Calculations on Ba2TiSe4 [P21/m] with r2SCAN+rVV10 yield a bandgap pressure coefficient αP of -44.3 meV/GPa, a calculated band gap volume deformation potential of 1.28 eV, a calculated derivative of the smallest direct gap with respect to ln V of 0.90 eV and an incompressibility K of 28.9 GPa.